r2SCAN+U gives CsLiNpBr6 (space group P-31c) a μ0M of 0.096 T.
r2SCAN+rVV10 gives Li2PbTiCl8 (space group P-1) a me* (DOS) of 9.0 m_e, an effective DOS Nc (T = 300 K) of 6.8e+20 per cm³, an energy offset of the second conduction band from the first of 0.08 eV, an effective hole mass of 1.2 m_e, a hole density-of-states effective mass of 3.3 m_e and an effective density of states in the valence band at 300 K of 1.5e+20 per cm³.
DFT (r2SCAN) gives Sc4CuZn2Al (space group R-3m) (remark: metallic, and in good metals electrons carry most of the heat) a B/G ratio of 1.77, a vl of 5.72 km/s, a transverse wave speed cT of 3.25 km/s, an average speed of sound of 3.61 km/s, a ΘD of 408 K and a minimum lattice thermal conductivity of 0.98 W/(m K).
hybrid DFT (HSE06) predicts that Cs₂CePu₂Se₆ (space group C2/m) has a calculated minimum vertical gap between the valence and conduction bands of 1.27 eV.
r2SCAN + SOC gives RbNa(NH₂)₂ (space group Pnma) a spin-splitting energy ΔE (VB) of 0.00 meV, a spin-splitting coefficient αVB of 0.00 eV Å, a CB spin splitting of 0.00 meV and a conduction-band spin-splitting coefficient α of 0.00 eV Å.
r2SCAN+rVV10 predicts that Bi2MgSe4 (space group Fd-3m) has a B0 of 54 GPa.
DFT (r2SCAN) predicts that Pt₂AgZn (space group R3̄m) has an electronic density of states at the Fermi level N(EF) of 0.43 per eV per atom.
r2SCAN+U gives MgV₂O₂F₆ (space group C2) a heat of formation of -3.05 eV atom⁻¹.
DFT (r2SCAN) predicts that Zr₆TiGa₂ (space group P6̄2m) has a spectral position of the reflectivity minimum of 450 nm and a reflectance at the dip of 49 %.
DFT (r2SCAN) gives Mg₃Cu₁₃ (space group P4mm) a heat of formation of -0.02 eV atom⁻¹.
DFT (r2SCAN) gives Gd₃AsS₅Cl₂ (space group Cc) a main component Vzz of the EFG tensor at As of -16.6 ×10²¹ V/m², an arsenic electric field gradient (EFG) asymmetry parameter of 0.07, an absolute value of the nuclear quadrupole coupling constant of arsenic of 125 MHz and a highest ν_NQR(As) of 62.5 MHz.
DFT (r2SCAN) gives Ca2CuSi (space group Amm2) a CIE L* of 73, a CIELAB red-green coordinate a* of 0.00, a CIE b* of 9 and a C* value in CIELAB color space of 9.
DFT (r2SCAN) predicts that Pd₂AuZn₄ (space group I4/mmm) has an Au–Zn nearest-neighbor distance of 2.62 Å and a Pd–Zn nearest-neighbor distance of 2.62 Å.
r2SCAN+rVV10 gives K2Ce2PuS6 (space group C2/m) (remark: One compound that might be among its lowest competing phases, CePu2S5 (structure by analogy, space group Pna2_1, with 32 atoms in its primitive cell), went uncalculated, so the energy above the hull may be too low) an energy above the convex hull of 32 meV atom⁻¹.
r2SCAN shifted to the HSE06 gap gives KLi3Pa2S6 (space group C2/m) a calculated E_onset − Eg of 0.13 eV, a direct absorption onset at α = 10 μm⁻¹ of 2.07 eV, a direct optical absorption coefficient α at λ = 589 nm of 18 per μm and a maximum theoretical PV efficiency for a 0.5-micrometer-thick absorber (direct absorption only) of 18.1 %.
DFT (r2SCAN) predicts that SrEu(OH)₂Br₂ (space group Cm) has an energy above the convex hull of 9 meV atom⁻¹, an E_coh per atom of 4.28 eV atom⁻¹ and a mass per unit volume of 4.68 g/cm^3.
DFT (r2SCAN) predicts that La₃Cu₂Ga₇ (space group R3̄m) has a modulus of rigidity (G) of 49.4 GPa, a modulus of elasticity of 123 GPa, a ν of 0.25, a mass per unit volume of 7.34 g/cm^3, a bulk modulus under hydrostatic loading of 81.5 GPa and an AU of 0.29.
hybrid DFT (HSE06) gives LaIrPN (space group P4/nmm) a calculated Eg of 0.00 eV.
DFT (r2SCAN) gives Mg₅Au₄Zn₄ (space group I4/m) a C16 of 2.7 GPa.
DFT (r2SCAN) predicts that PtSnSe (space group P2₁3) has a calculated Eg of 0.60 eV.
r2SCAN+U+rVV10 predicts that RbMnICl₆ (space group Cm) has a Mn atomic magnetic moment μ(Mn) of 3.22 μB and an I atomic magnetic moment μ(I) of -0.06 μB.
r2SCAN+U gives Ca₃LaCr₂Ti₂O₁₂ (space group P1) a me* (DOS) of 8.5 m_e, an effective DOS Nc (T = 300 K) of 6.2e+20 per cm³, a CB1–CB2 separation within the CBM spin channel of 1.87 eV, an effective hole mass of 2.0 m_e, a hole density-of-states effective mass of 6.9 m_e and an effective density of states in the valence band at 300 K of 4.5e+20 per cm³.
DFT (r2SCAN) gives Tm₂Mo₂C₃ (space group C2/m) an absorptive part of the interband relative permittivity at 0.5 eV of 34, an absorptive part of the interband relative permittivity at 0.75 eV of 33, an absorptive part of the interband relative permittivity at 1 eV of 25, an absorptive part of the interband relative permittivity at 1.25 eV of 23, an absorptive part of the interband relative permittivity at 1.5 eV of 19 and an absorptive part of the interband relative permittivity at 2 eV of 14.
r2SCAN+rVV10 predicts that C₇H₂ClF₃O₂ (space group P2₁/c) has an effective electron mass at 13° to the a direction of 1.5 m_e, an electron effective mass along the b axis of 2.6 m_e and an effective electron mass at 13° to the ab-plane normal of 4.7 m_e.
DFT (r2SCAN) gives MgAu₃In (space group P2₁/m) an average volume per atom of 20.3 Å^3/atom.
hybrid DFT (HSE06) predicts that Sr6PN2F3 (space group C2/m) has a calculated Eg of 1.96 eV.
r2SCAN+rVV10 shifted to the HSE06 gap predicts that CaGeI₄ (space group C2/m) has a direct absorption onset at α = 1 μm⁻¹ of 3.23 eV, a calculated E_onset − Eg of 0.20 eV, a direct absorption onset at α = 10 μm⁻¹ of 3.59 eV, a direct optical absorption coefficient α at λ = 589 nm of 0.00 per μm and a maximum theoretical PV efficiency for a 0.5-micrometer-thick absorber (direct absorption only) of 2.5 %.
r2SCAN+rVV10 gives C₁₄H₁₂CdN₈S₂ (space group P1̄) a hole density-of-states effective mass of 15 m_e, an effective density of states in the valence band at 300 K of 1.5e+21 per cm³ and an energy offset between the first and second valence bands of 0.13 eV.
r2SCAN+rVV10 predicts that C₁₄H₁₀Cl₃NO₄ (space group C2) has a mean net atomic charge of C from Bader analysis of 0.29 e, a mean net atomic charge of H from Bader analysis of 0.28 e, a mean net atomic charge of O from Bader analysis of -1.26 e, a mean net atomic charge of N from Bader analysis of -1.20 e and a mean net atomic charge of Cl from Bader analysis of -0.21 e.
DFT (r2SCAN) predicts that fcc La (space group Fm3̄m) has an unscreened Drude plasma energy of 5.41 eV, an energy of the lowest plasmon mode of 9.31 eV, a localised surface plasmon Q factor (−ε1/ε2) for 633 nm light of 0.56, a solar absorptance at zero transmittance of 25 %, a VLT (10 nm film) of 20 % and an average interband ε₂ between 800 and 2500 nm of 59.
DFT (r2SCAN) gives ordered Hf₀.₇₅Ti₀.₂₅O₂ (space group I4̄2m) an average electron effective mass of 3.70 m_e.
DFT (r2SCAN) predicts that Sc₅Ni₄Al (space group P4/mmm) has a ρλ product along the least favorable axis of 14.1 ×10⁻¹⁶ Ω m².